Calculated properties

compound & case & theory & remark & result \\
\hline
amorphous SiCN:H with a hydrogen content of 39 at.% (simulation cell Si₃₆N₂₂C₂₈H₅₄) & reaction Si-N + H2O → Si-OH + H-N of one molecule with one Si-N bond, at one 1.72 Å bond picked as typical, with the attacked Si bonded to 3 N and 1 C, and the leaving N to 1 H and 2 Si at angles of 118° and 128° to the bond, with the molecule beside it, before it reacts & r²SCAN+rVV10 & the glass is a bond-switching model & net charge on the attacked Si by Bader partitioning 3.05 e; AIM charge on the departing nitrogen atom -1.97 e; partial charge (Bader) on the molecule's O -1.26 e; net Bader charge on the transferring H 0.62 e \\
organosilicate glass (SiCOH) with two methyl groups to three Si (modelled as Si27C18O45H54) & reaction Si-O + CH3OH → Si-OCH3 + H-O of one molecule with one Si-O bond, at one 1.62 Å bond picked as typical, with the attacked Si bonded to 4 O, and the leaving O to 2 Si at an angle of 145° to the bond, with the molecule beside it, before it reacts & r²SCAN+rVV10 & the glass is a bond-switching model & net charge on the attacked Si by Bader partitioning 3.27 e; AIM charge on the departing oxygen atom -1.64 e; partial charge (Bader) on the molecule's O -1.18 e; net Bader charge on the transferring H 0.61 e \\